DFT results

* BaInBi (P3m1): PBEsol volume 36.1 A^3/atom
* Sr2Au2Al (Fdd2): SevenNet-0 (machine-learned potential) volume 27.0 A^3/atom
* AuCu2Sn3 (R-3): PBEsol volume 19.7 A^3/atom
* Y10CdAg (I4/mmm): HSEsol volume 29.9 A^3/atom